InAlPSb (space group Pmm2, no. 25), +1% isotropic strain within the (001) plane / PET-OMat-S (machine-learned potential) / lowest optical phonon frequency at Γ (imaginary shown as negative): 66.55 cm⁻¹
Sc4InN5 (space group R-3m, no. 166) / GGA-PBE / lowest optical phonon frequency at Γ (imaginary shown as negative): 94.56 cm⁻¹
VCoSi (space group F-43m, no. 216), +2% isotropic strain within the (001) plane / r²SCAN / lowest optical phonon frequency at Γ (imaginary shown as negative): 283.4 cm⁻¹
HfTiN2 (space group P3m1, no. 156) / MACE-MPA-0 (machine-learned potential) / lowest optical phonon frequency at Γ (imaginary shown as negative): 66.35 cm⁻¹
cubic ZnS, uniaxial ε_[110] = +1%, ε⊥ = 0 / GGA-PBE / lowest optical phonon frequency at Γ (imaginary shown as negative): 253.8 cm⁻¹ / direction-averaged optical dielectric constant: 5.933 / directionally averaged long-wavelength refractive index: 2.436; vs measured: unstrained ZnS (zincblende, F-43m): electronic permittivity 5.105 (polycrystal, CVD multispectral grade, high-frequency limit), refractive index 2.36 (single crystal, n0)
WSnTe4 (space group P-6m2, no. 187) / rev-vdW-DF2 / lowest optical phonon frequency at Γ (imaginary shown as negative): 12.61 cm⁻¹
GeO2 (space group I41/amd) / GGA-PBE / lowest optical phonon frequency at Γ (imaginary shown as negative): 187.2 cm⁻¹
hexagonal CdSe / GGA-PBE / lowest optical phonon frequency at Γ (imaginary shown as negative): 35.37 cm⁻¹
In3BN4 (space group Cmc2_1, no. 36) / PET-OMat-S+D3(BJ) (machine-learned potential) / lowest optical phonon frequency at Γ (imaginary shown as negative): 74.10 cm⁻¹
YScAl2N4 (space group R-3m, no. 166) / PET-MAD-S 1.6 (machine-learned potential) / lowest optical phonon frequency at Γ (imaginary shown as negative): 72.96 cm⁻¹
TaNbC2 (space group P-6, no. 174) / SevenNet-0 (machine-learned potential) / lowest optical phonon frequency at Γ (imaginary shown as negative): 71.71 cm⁻¹
BiCrO3 (space group R32, no. 155) / r²SCAN / lowest optical phonon frequency at Γ (imaginary shown as negative): 86.53 cm⁻¹
Cd2AsBr (space group P3m1), +1% biaxial strain in the (0001) plane / MACE-MPA-0+D3(BJ) (machine-learned potential) / lowest optical phonon frequency at Γ (imaginary shown as negative): 26.98 cm⁻¹
PtAu (space group P4/mmm, no. 123), -0.5% isotropic strain within the (110) plane / EAM (force field) / lowest optical phonon frequency at Γ (imaginary shown as negative): 102.0 cm⁻¹
ZrSn2SiO8 (space group P3m1, no. 156) / SevenNet-0 (machine-learned potential) / lowest optical phonon frequency at Γ (imaginary shown as negative): -135.4 cm⁻¹
FePtMn6 (space group Cmcm, no. 63) / PET-OMat-S (machine-learned potential) / lowest optical phonon frequency at Γ (imaginary shown as negative): 105.7 cm⁻¹
YGa2Al3N6 (space group Cm) / PET-OMat-S (machine-learned potential) / lowest optical phonon frequency at Γ (imaginary shown as negative): 105.0 cm⁻¹
Pb3In2O6 (space group I4/mmm) / GGA-PBEsol / lowest optical phonon frequency at Γ (imaginary shown as negative): -143.9 cm⁻¹
Sr2Zr2OSe5 (space group Amm2, no. 38) / MACE-MPA-0 (machine-learned potential) / lowest optical phonon frequency at Γ (imaginary shown as negative): -78.01 cm⁻¹
YCl3, 2D sheet / GGA-PBE / lowest optical phonon frequency at Γ (imaginary shown as negative): 49.06 cm⁻¹
SnPb2Se2Te (space group Immm, no. 71) / MACE-MPA-0 (machine-learned potential) / lowest optical phonon frequency at Γ (imaginary shown as negative): -35.94 cm⁻¹
Hf3VN4 (space group Pm-3m, no. 221) / GGA-PBEsol (remark: doubtful) / lowest optical phonon frequency at Γ (imaginary shown as negative): 135.5 cm⁻¹
InGaN2 (space group P3m1, no. 156), +1% isotropic strain within the (10-10) plane / GFN1-xTB (tight binding) / lowest optical phonon frequency at Γ (imaginary shown as negative): 79.59 cm⁻¹
Ag2Pb (space group Fm-3m) / r²SCAN / lowest optical phonon frequency at Γ (imaginary shown as negative): 80.87 cm⁻¹